Calculated properties

polar o-phase (Pca21) ZrO2 (011) film with 4 layers of metal ions and vacuum on both sides, polar axis [001], adsorbed species: OH⁻ (positive face) and H⁺ (negative face), 1 each per 38 Å² by r2SCAN+rVV10 (remark: not checked against measurements) -> average bond length of 2-fold coordinated O at the negative polar surface 2.04 Å, avg. O Bader charge (bound to 2 cations, negative polar face) -1.30 e, average bond length of 3-fold coordinated O at the negative polar surface 2.13 Å, avg. O Bader charge (bound to 3 cations, negative polar face) -1.32 e, mean distance from OH to its 2 neighboring cations at the surface with negative polarization charge 2.23 Å, average Bader charge of OH coordinated to 2 cations on the negatively polarized surface -0.72 e
O interstitial in amorphous InGaZnO4, settles as a peroxide anion when the defect charge is 0, O coordination 1.84 Å (Ga) and 2.18 Å (In), partner O coordination 1.98 and 2.02 Å (both Zn) by DD-PBE0 (remark: a learned potential made the glass; not checked against measurements, and a related check on crystals missed; a single hole may be bound too weakly; one site in one model) -> E_CBM - E(0/1-) 1.04 eV, E_CBM - E(1-/2-) 1.75 eV, E(0/1-) - E_VBM 2.56 eV, E(1-/2-) - E_VBM 1.85 eV
an isolated pair of neutral Zr and Os atoms, lowest electronic state found, head-on collision, by centre-of-mass energy by scalar-relativistic LDA (remark: not checked against measurements) -> closest-approach distance at 300 eV 0.938 Å, closest-approach distance at 1000 eV 0.709 Å, closest-approach distance at 3000 eV 0.521 Å
gas-phase dissociative electron attachment e⁻ + TaCl(OMe) → TaCl + OCH3⁻ by B2GP-PLYP-D3(BJ)//ωB97X-D3(BJ) (remark: not checked against measurements; a ground state's spin is unsure; spin-contaminated) -> thermodynamic threshold (T = 0 K) 4.08 eV